DFT results

Compound & Symmetry & Case & Functional & Remark & Result & measured \\
\hline
Pt4CuSn & C2/m & (100)-oriented surface, thickness t = 6.6 Å & r²SCAN & - & average nearest-neighbor distance 2.636 angstrom; height difference between the highest and lowest nuclei in the film 4.750 angstrom; shortest interatomic distance d_min 2.593 angstrom & - \\
PdCuGa & I4mm & (100)-oriented surface, thickness t = 4.6 Å & GGA-PBEsol & - & E_vac − EF 4.67 eV & - \\
PbSnS2 & Pmmn & - & r2SCAN-L & doubtful: it includes the strain energy of another functional's geometry & ΔHf -0.55 eV/atom & - \\
CaInGe & P63/mmc & - & r2SCAN+SOC & - & density of electronic states g(E) within roughly 0.4 eV on either side of the Fermi level 0.188 states/eV per atom & - \\
Fe6B2Ge & Immm & Ga atom occupying a B lattice site (GaB) (next to 1 B and 8 Fe), on 1 of 8 sublattice sites & HSE & - & density of electronic states g(E) within roughly 0.4 eV on either side of the Fermi level 0.294 states/eV per atom; spin polarisation in the vicinity of the Fermi level -28.55 %; net μ_spin per cell 67.46 Bohr magnetons; max. atomic spin moment ms 3.105 Bohr magnetons & - \\
Sc2NbSi2 & P4/mbm & W atom occupying a Nb lattice site (WNb), on 1 of 6 sublattice sites & HISS & - & density of electronic states g(E) within roughly 0.4 eV on either side of the Fermi level 0.448 states/eV per atom & - \\
Cu5Al4 & I4/mmm & - & BEEF-vdW & doubtful: it includes the strain energy of another functional's geometry & ΔHf -0.13 eV/atom & - \\
TiNb2Mo3 & P4/mmm & - & GGA-PBEsol & without LO-TO splitting & highest optical phonon frequency at Γ 275 cm^-1 & - \\
Cu2MnSiSe4 & I-42m & neutral Li interstitial, 32-atom cell, from the pure elements & MACE-MPA-0 (machine-learned potential) & - & defect formation energy -0.81 eV & - \\
Co3PdNi & Cmcm & - & PBEsol+DMFT & - & largest paramagnetic-state d-shell local moment at long times 1.124 Bohr magnetons; largest equal-time local magnetic moment of any d shell 1.713 Bohr magnetons; quasiparticle mass enhancement 2.447 & - \\
NaLi3H4Se4 & P2 & - & GGA-PBEsol & - & hole eff. mass (directional harmonic avg.) 0.889 m_0; Voigt–Reuss–Hill shear modulus 5.68 GPa; E_Hill 15.27 GPa; highest phonon frequency at q = 0 for the cell used in the calculation 2264 cm^-1; polycrystalline Poisson's ratio ν (Hill average) 0.344; polycrystalline longitudinal sound velocity 3.009 km/s & - \\
Ba3SrCd4Sb4Br4 & Pm & - & r²SCAN & doubtful: it includes the strain energy of another functional's geometry & mixing energy relative to SrCdSbBr and BaCdSbBr in the R-3m structure -1.005 meV/atom & - \\
HfTiMo2N4 & C2/m & (010) surface, 7.2 Å film & HISS & - & density of electronic states g(E) within roughly 0.2 eV on either side of the Fermi level 0.269 states/eV per atom & - \\
Sr2HfSnO6 & P21/c & Sc atom occupying a Hf lattice site (ScHf), on 1 of 4 sublattice sites & r²SCAN & - & lattice constant a 5.748 angstrom; cell parameter along the b axis 5.762 angstrom; c-axis lattice parameter 9.955 angstrom; average distance from the dopant site to its 6 nearest neighbors 2.090 angstrom; relative variation of the volume per atom 0.140 % & - \\
A-type yttrium(III) oxide & - & H atom occupying an O lattice site (HO) (6-fold site), doped with 5.56% hydrogen & OFR2 & - & calculated largest Eg near the Fermi energy 3.869 eV; calculated HOMO-LUMO gap 0.000 eV & undoped Y2O3 (cubic, Ia-3): band gap = 5.6 eV \\
PdNiGe2 & P21/m & (010)-oriented surface, thickness t = 5.3 Å & r²SCAN & - & E_vac − EF 4.49 eV & - \\
Na2YScSe4 & P2/m & neutral Sc vacancy, 32-atom cell, from the pure elements & PET-OMat-S+D3(BJ) (machine-learned potential) & - & defect formation energy 7.57 eV & - \\
Ga3AlPAs3 & P3m1 & (11-20)-oriented surface, thickness t = 7.9 Å & r2SCAN+D4 & - & surface energy γ 0.81 J m-2 & - \\
V15Rh & Pm-3m & - & SOGGA & - & density of electronic states g(E) within roughly 0.4 eV on either side of the Fermi level 1.435 states/eV per atom & - \\
YHSe2 & P21/m & freestanding sheet, 1L & vdW-DF2 & - & electron affinity (EA) 4.22 eV & - \\
InSnBr3 & R-3 & (10-11) surface, 12.8 Å film & r²SCAN & - & electron affinity (EA) 3.36 eV & - \\
CdZn2SeTe2 & I-4m2 & (100)-oriented surface, thickness t = 4.3 Å & r2SCAN+D4 & - & electron affinity (EA) 3.25 eV & - \\
V3Ga2 & - & (100) thin film, ca. 10 Å thick, outermost gallium exchanged for zinc & PBEsol+DMFT & - & calculated energy band gap 0.00 eV & - \\
Ag2IrF6 & P-31m & Co atom occupying an Ag lattice site (CoAg), on 1 of 6 sublattice sites & r²SCAN & - & lattice constant a 5.542 angstrom; c-axis lattice parameter 4.539 angstrom; average distance from the dopant site to its 6 nearest neighbors 2.079 angstrom; relative variation of the volume per atom -8.726 % & - \\
Sc5Sb4Bi & Immm & neutral Sc interstitial, 30-atom cell, from the pure elements & DFT-LDA & doubtful: it includes the strain energy of another functional's geometry & defect formation energy 1.49 eV & - \\
CaTlInPbBr6 & R3 & - & DFT-LDA & - & hole eff. mass (directional harmonic avg.) 4.864 m_0 & - \\
FeGa4Al & I4/mcm & - & r²SCAN & - & density of electronic states g(E) within roughly 0.4 eV on either side of the Fermi level 0.387 states/eV per atom; spin polarisation in the vicinity of the Fermi level -33.24 %; max. atomic spin moment ms 1.706 Bohr magnetons & - \\
ScFe2SiC & Cmcm & - & rSCAN & - & density of electronic states g(E) within roughly 0.4 eV on either side of the Fermi level 0.785 states/eV per atom & - \\
SrIrGe3 & Fmm2 & - & DFT-LDA & - & calculated energy band gap 0.00 eV & - \\
Hf3Cu & P4/mmm & Ni atom occupying a Cu lattice site (NiCu), on 1 of 8 sublattice sites & HSE12s & - & density of electronic states g(E) within roughly 0.4 eV on either side of the Fermi level 0.770 states/eV per atom & - \\
Ga2Al2As3Sb & Cm & Te atom occupying a Sb lattice site (TeSb) (site 2 of 2), on 1 of 6 sublattice sites & HSE & - & calculated HOMO-LUMO gap 0.000 eV & - \\
alpha-ruthenium tetraphosphide & P21/c & (010)-oriented surface, thickness t = 9.3 Å & r2SCAN+rVV10 & - & electron affinity (EA) 4.89 eV & - \\